- hexagonal Zr3RhIrIn3 (P-6): DFT (r2SCAN) average net Bader charge per Zr atom 1.56 e, average net Bader charge per Rh atom -1.61 e, average net Bader charge per Ir atom -1.93 e, average net Bader charge per In atom -0.38 e
- LaCu2Ga2 (P4/nmm): DFT (r2SCAN) average net Bader charge per La atom 1.54 e, average net Bader charge per Cu atom -0.52 e, average net Bader charge per Ga atom -0.24 e